Ca2HfZrS6 (R3), neutral zirconium self-interstitial, 30-atom cell, from the pure elements by DFT-LDA (remark: doubtful: it includes the strain energy of another functional's geometry) -> energy of formation -1.80 eV